crystal & symmetry & case & method & remark & result \\
\hline
ordered In$_{0.5}$GaAl$_{0.5}$Se$_{3}$ & R3, no. 146 & - & revPBE+D3(BJ) & doubtful & DOS within ~0.2 eV of E$_{F}$ 0.012 states/eV per atom \\
CoRhNiAl3 & P3m1 & on the lattice of IrRhNiAl3 & WC & - & DOS within ~0.2 eV of E$_{F}$ 0.594 states/eV per atom; spin polarisation in the vicinity of the Fermi level -2.19 %; maximum atom-resolved spin moment 0.510 μ_B \\
TiCu & P$\bar{6}$m2, no. 187 & - & PBEsol & - & DOS within ~0.2 eV of E$_{F}$ 1.073 states/eV per atom; average band velocity magnitude at E$_{F}$ 2.931 10⁵ m/s \\
ordered Hf$_{0.8}$Ti$_{0.2}$N & C2/m, no. 12 & strained +3% in shear between [010] and [001] & PBEsol & - & DOS within ~0.2 eV of E$_{F}$ 0.350 states/eV per atom; energy difference ΔE with respect to the unstrained lattice 6.627 meV/atom; shear stress 6.418 GPa \\
TiMo$_{3}$ & Cmmm, no. 65 & at the lattice parameters of WMo$_{3}$ & PBE & - & DOS within ~0.2 eV of E$_{F}$ 0.883 states/eV per atom; average band velocity magnitude at E$_{F}$ 4.409 10⁵ m/s \\
Zr$_{4}$CdAlC$_{2}$ & P$\bar{6}$m2, no. 187 & ε$_{biax}$ = +1.5% in the (0001) plane, all other strains zero & LDA & - & DOS within ~0.2 eV of E$_{F}$ 0.613 states/eV per atom \\
TiPbS$_{2}$Se$_{2}$ & P3m1, no. 156 & - & rev-vdW-DF2 & - & DOS within ~0.2 eV of E$_{F}$ 0.316 states/eV per atom \\
CsCl-type PdMg & - & - & PBEsol & - & DOS within ~0.2 eV of E$_{F}$ 0.427 states/eV per atom; average band velocity magnitude at E$_{F}$ 6.138 10⁵ m/s \\
CaSn2ZnSe4 & P4mm & - & optB88-vdW & - & DOS within ~0.2 eV of E$_{F}$ 0.221 states/eV per atom \\
SbTaAs2I2 & P3m1 & at 4 GPa & PBE+D3(BJ) & - & DOS within ~0.2 eV of E$_{F}$ 0.728 states/eV per atom \\
PdCoNi$_{2}$ & P$\bar{6}$m2, no. 187 & - & LDA & - & DOS within ~0.2 eV of E$_{F}$ 1.232 states/eV per atom; average band velocity magnitude at E$_{F}$ 2.782 10⁵ m/s; spin polarisation in the vicinity of the Fermi level -70.40 %; maximum atom-resolved spin moment 1.815 μ_B \\
HfTi3Si3Ge & Pm & - & PBEsol & - & DOS within ~0.2 eV of E$_{F}$ 0.284 states/eV per atom \\
PtCu$_{2}$ & Fm$\bar{3}$m, no. 225 & - & PBEsol & - & DOS within ~0.2 eV of E$_{F}$ 0.397 states/eV per atom; elastic modulus C$_{11}$ 141.4 GPa; elastic modulus C$_{12}$ 148.0 GPa; elastic modulus C$_{44}$ -4.26 GPa \\
CdGa2Bi2 & Cmmm & - & r2SCAN+rVV10 & - & DOS within ~0.2 eV of E$_{F}$ 0.462 states/eV per atom \\
CrNiCl$_{3}$Br$_{3}$ & R3, no. 146 & - & rev-vdW-DF2 & - & DOS within ~0.2 eV of E$_{F}$ 0.778 states/eV per atom; spin polarisation in the vicinity of the Fermi level -61.43 %; maximum atom-resolved spin moment 2.753 μ_B \\
Ge$_{5}$Si$_{2}$C & P3m1, no. 156 & uniaxial strain ε = +1.5% along [11$\bar{2}$0] & LDA & doubtful & DOS within ~0.2 eV of E$_{F}$ 0.064 states/eV per atom \\
CuSn3O4 & P4mm & at 1.5 GPa & rev-vdW-DF2 & - & DOS within ~0.2 eV of E$_{F}$ 0.216 states/eV per atom \\
Sc2AlP3 & P-6m2 & at 5 GPa & AM05 & - & DOS within ~0.2 eV of E$_{F}$ 0.193 states/eV per atom \\
ordered Hf$_{0.75}$Zr$_{0.25}$N & R$\bar{3}$m, no. 166 & (10$\bar{1}$0) plane strained biaxially by +2% & PBE & - & DOS within ~0.2 eV of E$_{F}$ 0.302 states/eV per atom; energy difference ΔE with respect to the unstrained lattice 13.71 meV/atom; average in-plane stress (σ$_{xx}$ + σ$_{yy}$)/2 (tensile > 0) 9.260 GPa \\
HfNbC$_{2}$ & P4/mmm, no. 123 & (100) plane strained biaxially by +1.6% & r2SCAN & - & DOS within ~0.2 eV of E$_{F}$ 0.291 states/eV per atom; average band velocity magnitude at E$_{F}$ 7.310 10⁵ m/s; energy difference ΔE with respect to the unstrained lattice 11.43 meV/atom; average in-plane stress (σ$_{xx}$ + σ$_{yy}$)/2 (tensile > 0) 9.517 GPa \\
HfTiNbN$_{3}$ & P3m1, no. 156 & - & WC & - & DOS within ~0.2 eV of E$_{F}$ 0.379 states/eV per atom \\
NbSnTe$_{4}$ & - & freestanding sheet & PBEsol & - & DOS within ~0.2 eV of E$_{F}$ 0.302 states/eV per atom \\
HfWSe2Te2 & P2/m & - & r2SCAN & - & DOS within ~0.2 eV of E$_{F}$ 0.546 states/eV per atom \\
RuCoPtNi & P4mm, no. 99 & - & PBEsol & - & DOS within ~0.2 eV of E$_{F}$ 1.242 states/eV per atom; average band velocity magnitude at E$_{F}$ 2.880 10⁵ m/s; spin polarisation in the vicinity of the Fermi level -26.33 %; maximum atom-resolved spin moment 1.062 μ_B \\
PtNiSi$_{2}$ & Pmn2$_{1}$, no. 31 & - & r2SCAN & - & DOS within ~0.2 eV of E$_{F}$ 0.263 states/eV per atom \\
MoNbN$_{2}$ & P$\bar{6}$m2, no. 187 & - & PBEsol & - & DOS within ~0.2 eV of E$_{F}$ 0.441 states/eV per atom; average band velocity magnitude at E$_{F}$ 4.042 10⁵ m/s \\
TaInSe$_{2}$ & P$\bar{6}$m2, no. 187 & - & PBEsol & - & DOS within ~0.2 eV of E$_{F}$ 0.366 states/eV per atom; average band velocity magnitude at E$_{F}$ 4.908 10⁵ m/s \\
TiAl3-type TaGa$_{3}$ & - & - & LDA & - & DOS within ~0.2 eV of E$_{F}$ 0.181 states/eV per atom \\
CoAg$_{2}$Al & P3m1, no. 156 & at a pressure of 5 GPa & PBE & - & DOS within ~0.2 eV of E$_{F}$ 0.614 states/eV per atom; average band velocity magnitude at E$_{F}$ 4.072 10⁵ m/s \\
ordered Si$_{0.5}$Sn$_{0.5}$ & P$\bar{3}$m1, no. 164 & - & PBE & doubtful & DOS within ~0.2 eV of E$_{F}$ 0.277 states/eV per atom \\
TiNi$_{4}$Al & F$\bar{4}$3m, no. 216 & - & PBEsol & - & DOS within ~0.2 eV of E$_{F}$ 0.862 states/eV per atom \\
RhPtCu$_{6}$ & P$\bar{6}$m2, no. 187 & (10$\bar{1}$0) plane strained biaxially by +1% & PBE & - & DOS within ~0.2 eV of E$_{F}$ 0.576 states/eV per atom; energy difference ΔE with respect to the unstrained lattice 1.264 meV/atom; average in-plane stress (σ$_{xx}$ + σ$_{yy}$)/2 (tensile > 0) 1.654 GPa \\